DFT results

TiN(111) + 1 ML O (next-layer N sites) + 1/3 ML H (on O), HfCl4 adsorbed on a full inhibitor layer of 3-hexyne (bound by hexyne + H* → C6H11*; 3.1 per nm²), 1.62 nm² cell, gas at 10 Pa; transition-state theory on r²SCAN+rVV10 (remark: not checked against measurements; with estimated vibrations); log10(equilibrium coverage) of the molecularly adsorbed species at 250 °C, as a fraction of sites and with reactions neglected -9.2
amorphous HfO2 with 6.7 OH per nm², reaction O-[C6H15Si]* + Hf(NMe2)4 → O-Hf(NMe2)3* + [C6H15Si]NMe2 (Hf(NMe2)4 = tetrakis(dimethylamido)hafnium) at a full inhibitor layer of butyl(dimethylamino)dimethylsilane (bound by SiMe2(nBu)(NMe2) + H* → SiC6H15* + C2H7N; 2.5 per nm²), 1.19 nm² cell; r²SCAN+rVV10 (remark: not checked against measurements; from a constrained structure, not a true saddle; one patch of a glass that a learned potential made); transition-state energy relative to the separated reactants 3.39 eV; activation energy from the adsorbed state 4.12 eV
amorphous SiO2 with 4.1 OH per nm², reaction O-[C3H9Si]* + Si(OH)(OtBu)3 → O-Si(OtBu)3* + [C3H9Si]OH (Si(OH)(OtBu)3 = tris(tert-butoxy)(hydroxy)silane) at a full inhibitor layer of (dimethylamino)trimethylsilane (bound by SiMe3(NMe2) + H* → SiC3H9* + C2H7N; 2.8 per nm²), less one molecule per cell,, 1.45 nm² cell, gas at 10 Pa; transition-state theory on ωB97M-V//r²SCAN+rVV10 (remark: not checked against measurements; a higher saddle may lie on the way; one patch of a glass that a learned potential made; the slab has a lower form; with estimated vibrations); decadic logarithm of the rate coefficient in s⁻¹ for reaction out of the adsorbed state at 250 °C -18.5
amorphous Si3N4 with 4.3 NH2 and 4.3 NH per 100 Å² of surface, reaction Mo(CO)6 → Mo(CO)5* + CO at a full inhibitor layer of octylphosphonic acid (bound by OctPO3H2 + NH2* → PC8H18O3* + NH3; 4.3 per nm²), 1.16 nm² cell, gas at 10 Pa; transition-state theory on ωB97M-V//r²SCAN+rVV10 (remark: not checked against measurements; from a constrained structure, not a true saddle; its edge-sharing tetrahedra may be unusually reactive; one patch of a glass that a learned potential made; other bonds change too; the final products' energy is unknown; the slab has a lower form; with estimated vibrations); log10 of the net rate per site in s⁻¹ at 150 °C, ignoring competing reactions -93.3; log10 of the net rate per site in s⁻¹ at 250 °C, ignoring competing reactions -75.6; log10 of the net rate per site in s⁻¹ at 350 °C, ignoring competing reactions -63.5
w-CoO(0001) with a bridging OH density of 5.7 × 10¹⁴ cm⁻² (Co native oxide model), reaction Ru(tmm)(CO)3 → Ru(tmm)(CO)2* + CO (Ru(tmm)(CO)3 = tricarbonyl(trimethylenemethane)ruthenium) at a full inhibitor layer of butanethiol (bound by BuSH + OH* → C4H9S* + H2O; 5.7 per nm²), less one molecule per cell,, 1.40 nm² cell; r²SCAN+rVV10 (remark: not checked against measurements; other bonds change too); reaction energy with the products still adsorbed, referenced to the separated reactants 1.46 eV; ΔE_rxn (separated reactants → separated products) 1.64 eV
bare Ru(0001) surface, reaction Ru(EtCp)2 → C14H17Ru* + H* (by C-H scission; Ru(EtCp)2 = bis(ethylcyclopentadienyl)ruthenium) at a full inhibitor layer of CF3C2H4SH (bound by CF3C2H4SH → C3H4SF3* + ½ H2; 5.7 per nm²), 1.57 nm² cell; optB88-vdW//r²SCAN+rVV10 (remark: not checked against measurements; from a constrained structure, not a true saddle); transition-state energy relative to the separated reactants 6.49 eV; activation energy from the adsorbed state 7.24 eV; TS energy on the inhibited surface relative to that on the uninhibited surface, each at its best site 8.17 eV
bare Cu(111) surface, reaction Ir(MeCp)(chd) → Ir(chd)* + MeCp* (Ir(MeCp)(chd) = (1,3-cyclohexadiene)(methylcyclopentadienyl)iridium) at a full inhibitor layer of aniline (bound by aniline → C6H6N* + ½ H2; 5.4 per nm²), less one molecule per cell,, 1.48 nm² cell, gas at 10 Pa; transition-state theory on rev-vdW-DF2//r²SCAN+rVV10 (remark: not checked against measurements; a surface atom is drawn up, over an unknown barrier; from a constrained structure, not a true saddle; the inhibitors move aside, over an unknown barrier; with estimated vibrations); decadic logarithm of the rate coefficient in s⁻¹ for reaction out of the adsorbed state at 250 °C -16.4
amorphous Al2O3 with adsorbed O-Ru(C6H6)(chd·H)* (OH density 7.2 per nm²) from the addition of Ru(C6H6)(chd) to O-H* with no gas-phase byproduct, reaction Ru(C6H6)(chd·H)* + H2 → RuH(C6H6)* + chd·H2, 1.11 nm² cell; r²SCAN+rVV10 (remark: not checked against measurements; a higher saddle may lie on the way; a lower path may exist; one patch of a glass that a learned potential made; the slab has a lower form); activation energy from the adsorbed state 0.66 eV; transition-state energy relative to the separated reactants 0.54 eV
amorphous MoO3 with 4.1 × 10¹⁴ OH/cm² (model of Mo native oxide), bis(ethylcyclopentadienyl)ruthenium adsorbed on a full inhibitor layer of butanethiol (bound by BuSH + OH* → C4H9S* + H2O; 4.1 per nm²), less one molecule per cell,, 1.46 nm² cell, gas at 10 Pa; transition-state theory on HSE06-D3(BJ)//r²SCAN+rVV10 (remark: not checked against measurements; one patch of a glass that a learned potential made; with estimated vibrations); log10(equilibrium coverage) of the molecularly adsorbed species at 250 °C, as a fraction of sites and with reactions neglected -7.2
bare Co(0001) surface, reaction C5H7O2* + H2O → Hacac + OH* at a full inhibitor layer of acetylacetone (enol) (bound by Hacac → C5H7O2* + ½ H2; 2.7 per nm²), 1.47 nm² cell; r²SCAN+rVV10; lower limit of the transition-state imaginary frequency 860 cm-1; ZPE contribution to the energy of the transition state measured from the separated reactants -0.03 eV
bare W(110), tris(methylcyclopentadienyl)yttrium adsorbed, 1.13 nm² cell, gas at 10 Pa; transition-state theory on r²SCAN+rVV10 (remark: crowded by its periodic images; the adsorbed molecule has a nearly broken bond); log10(equilibrium coverage) of the molecularly adsorbed species at 250 °C, as a fraction of sites and with reactions neglected 0.0
bare Mo(110), Mo(CO)6 adsorbed on a full inhibitor layer of benzenethiol (bound by PhSH → C6H5S* + ½ H2; 2.0 per nm²), less one molecule per cell,, 1.54 nm² cell; transition-state theory on r²SCAN+rVV10 (remark: not checked against measurements; the adsorbed molecule has taken so much charge that it has all but reacted; with estimated vibrations); kB T² d ln k_des/dT for molecular desorption at 250 °C 5.36 eV; log10 of the pre-exponential factor for molecular desorption in s⁻¹ at 250 °C 20.5; 150 °C rate constant for desorption as the intact molecule, as log10(k/s⁻¹) -43.4; 250 °C rate constant for desorption as the intact molecule, as log10(k/s⁻¹) -31.1; 350 °C rate constant for desorption as the intact molecule, as log10(k/s⁻¹) -22.9
native oxide of tungsten, modeled as amorphous WO3 with 4.1 OH per nm², dicarbonyl(methylcyclopentadienyl)(nitrosyl)molybdenum adsorbed, 1.46 nm² cell; optB88-vdW//r²SCAN+rVV10 (remark: not checked against measurements; one patch of a glass that a learned potential made); molecular E_ads, negative for exothermic adsorption -1.00 eV
OH/H-terminated Si0.5Ge0.5(100) (Si-OH and Ge-H on every dimer, alternating from side to side along the row), tricarbonyl(trimethylenemethane)ruthenium adsorbed on a full inhibitor layer of (dimethylamino)trimethylsilane (bound by SiMe3(NMe2) + H* → SiC3H9* + C2H7N; 3.3 per nm²), 1.22 nm² cell; ωB97M-V//r²SCAN+rVV10 (remark: not checked against measurements; one random arrangement of the alloy); molecular E_ads, negative for exothermic adsorption -0.53 eV
hexagonal-phase La2O3(0001) hydroxylated to 10.0 OH groups/nm², reaction O-H* + Ru(EtCp)2 → O-Ru(EtCp)* + EtCpH (Ru(EtCp)2 = bis(ethylcyclopentadienyl)ruthenium) at a full inhibitor layer of aniline (bound by aniline + OH* → C6H6N* + H2O; 3.3 per nm²), less one molecule per cell,, 1.20 nm² cell; r²SCAN+rVV10 (remark: the slab has a lower form; the surface has many forms, and lower ones may exist); Bader charge of the reacting O atom at the transition state -1.20 e; Bader charge of the reacting H atom at the transition state 0.33 e; Bader charge of the reacting Ru atom at the transition state 0.83 e; Bader charge of the reacting C atom at the transition state -0.18 e
AlN(0001) slab in which three of every four top aluminum atoms carry NH2 and the fourth carries NH3, reaction N-H* + HfCp(NMe2)3 → N-Hf(C5H5)(NMe2)2* + HNMe2 (HfCp(NMe2)3 = (cyclopentadienyl)tris(dimethylamido)hafnium), 1.00 nm² cell; optB88-vdW//r²SCAN+rVV10 (remark: not checked against measurements; the polar slab has an unscreened field); ΔE_rxn (separated reactants → separated products) -0.08 eV
bare (110) face of NiAl, MoCl5 adsorbed on a full inhibitor layer of butanethiol (bound by BuSH → C4H9S* + ½ H2; 6.5 per nm²), less one molecule per cell,, 0.92 nm² cell; optB88-vdW//r²SCAN+rVV10 (remark: not checked against measurements; the adsorbed precursor is ionized, so this holds only at about one per cell; the reference layer relaxed to a lower form); molecular E_ads, negative for exothermic adsorption -1.61 eV
OH-covered Cu2O(100) (5.6 bridging OH per nm²), a model for native Cu oxide, bis(acetylacetonato)dioxomolybdenum adsorbed, 1.43 nm² cell; transition-state theory on optB88-vdW//r²SCAN+rVV10 (remark: not checked against measurements; crowded by its periodic images); kB T² d ln k_des/dT for molecular desorption at 250 °C 1.41 eV; 150 °C rate constant for desorption as the intact molecule, as log10(k/s⁻¹) 3.9; 250 °C rate constant for desorption as the intact molecule, as log10(k/s⁻¹) 7.1; 350 °C rate constant for desorption as the intact molecule, as log10(k/s⁻¹) 9.3; 450 °C rate constant for desorption as the intact molecule, as log10(k/s⁻¹) 10.8
non-crystalline InGaZnO4 with 6.9 surface OH groups per square nanometer, reaction Hf(OtBu)4 → Hf(OtBu)3* + OtBu* (with one of the surface's OH pulled off it and onto the Hf in the product's settled form; Hf(OtBu)4 = tetrakis(tert-butoxo)hafnium), 2.33 nm² cell, gas at 10 Pa; transition-state theory on rev-vdW-DF2//r²SCAN+rVV10 (remark: this method missed its lab check on sticking probabilities; a lower path may exist; includes a rearrangement of the surface; one patch of a glass that a learned potential made; the adsorbed molecule has a nearly broken bond; the slab has a lower form; with estimated vibrations); decadic logarithm of the rate coefficient in s⁻¹ for reaction out of the adsorbed state at 250 °C -1.9